Computed values

formula; symmetry; system; method; result
Cr2B; I4/mcm; (101) surface, no spin; r2SCAN meta-GGA; surface energy 3.7 J/m²
LiFe4Ni15; P4/mmm, tetragonal; -; r2SCAN meta-GGA; volume 11 Å³ per atom
Ti4GaC3 MAX phase; -; -; r2SCAN+DMFT at 600 K with a fixed double counting, paramagnetic; "paramagnet's gap by DMFT 0.0 eV; mass enhancement by DMFT 1.10; largest instantaneous local moment along one axis by DMFT 1.50 μB; paramagnet's largest lasting local moment along one axis by DMFT 0.04 μB"
SrWN3; C2/m, monoclinic; -; r2SCAN meta-GGA; "shear modulus 44 GPa; Young's modulus 115 GPa"